First-principles data

We ran r²SCAN on LiNbO3-type ZnTiO<sub>3</sub> in R3c and found that its volume is 10.2 Å³ per atom.